| Compound | Space group | System | Functional | Remark | Result |
|---|---|---|---|---|---|
| molybdenum | Im-3m | ordered alloy with Pb substituting for 1 of 16 Mo atoms, uncharged Mo15Pb ordered cell, symmetry Pm-3m | r2SCAN meta-GGA | good to about 1 Å³ | ΔV per Pb atom vs. the undoped host 6.6 Å^3 |
| bilayer of α-In2Se3-type Al2Te3 (fourfold side up) on α-In2Se3-type Al2Te3 (fourfold side down) in AbBcA AbCcA stacking | - | site order: bottom to top, uppercase = anion | HSE06-D3(BJ) on r²SCAN+rVV10 geometries | not checked against measurements; sensitive to the layer spacing, which this method didn't relax | energy relative to the AbBcA BcAaB stacking 165.03 meV per unit cell |
| w-aluminum nitride | - | complex formed by a Ge dopant on an Al site and a Ti dopant on an Al site, charge -2, atom: Ti with 4 N at 1.89 to 2.33 Å and 1 Ge at 2.40 Å, part of the defect | PBEsol ΔSCF on r²SCAN geometries | such values missed their lab check, which had only other elements | Ti 2p core-level shift with respect to Ti_Al in the +1 charge state -4.09 eV |
| HfSiO4 | I41/amd | W on Hf's site | HSE06 hybrid DFT | spin-orbit coupling matters here, and is left out; less sure for a partly filled d or f shell; the host's gap may be too narrow | (+2/+1) level relative to the valence band maximum 2.59 eV; (+2/+1) level's depth below the conduction band minimum 4.65 eV; (+1/0) level relative to the valence band maximum 4.03 eV; (+1/0) level's depth below the conduction band minimum 3.22 eV; (0/−1) level relative to the valence band maximum 5.42 eV; (0/−1) level's depth below the conduction band minimum 1.82 eV |
| in-plane Hf diffusion at the Rh(111)/TiN(111) coincidence interface (Ti-terminated TiN) | - | 16:13 surface unit cells, twist angle 13.9°, in-plane strain in TiN of -0.4% and -0.4% | r2SCAN meta-GGA | this method missed its lab check; an idealized interface; metastable, as the host can rebuild around the defect | segregation energy, E_seg, with respect to the most stable bulk site in Rh (negative for attraction) 0.08 eV |
| amorphous phase of SrTiO3 | - | reaction Sr-O + NH3 → Sr-NH2 + H-O of one molecule with one Sr-O bond, at one 2.5 Å bond picked as typical, with the attacked Sr bonded to 8 O, and the leaving O to 1 Ti and 4 Sr at angles of 87°, 95°, 104° and 105° to the bond | PBE0-D3(BJ) on r²SCAN+rVV10 geometries | not checked against measurements; a learned potential made the glass; other bonds change too; the search is unsure in glasses with a metal | energy of the unreacted molecule adjacent to the bond vs. the isolated molecule and guest-free glass 0.26 eV |
| Ta2N | P-31m | Os migration by the vacancy mechanism, on Ta's site, paired with a vacancy of Ta | RPBE on r²SCAN geometries | the same calculation in r2SCAN missed its lab check | extrinsic diffusion activation energy (fixed vacancy concentration) 2.65 eV |
| SiH2I2* → SiH2I* + I* on Ni/Si-terminated NiSi(111) with 2.6 preadsorbed PF3 per nm² | - | 1.16 nm² of surface per periodic cell | rev-vdW-DF2 | not checked against measurements; it may split as it lands | reaction energy for separately adsorbed reactants and products -1.54 eV |